rhombohedral Bi<sub>3</sub>SbTe<sub>6</sub> (No. 160) (same cell size and shape as Bi<sub>3</sub>AsTe<sub>6</sub>) was studied in SCAN+rVV10, where its computed bandgap equals 0.2 eV. Within r2SCAN0, CuAgCdGeSe2Te2 (P1) (+1% uniaxial strain along [010]) is found to have a computed bandgap of 1.4 eV. Within rVV10, trigonal Ni<sub>2</sub>PtAl<sub>3</sub> (No. 156) (+1% biaxial strain in (10-10), no Poisson relaxation) is found to have a computed bandgap of 0.0 eV. monoclinic C<sub>38</sub>H<sub>22</sub> (No. 14) (at p = 2 GPa) was studied in TASK, where its computed bandgap equals 1.4 eV.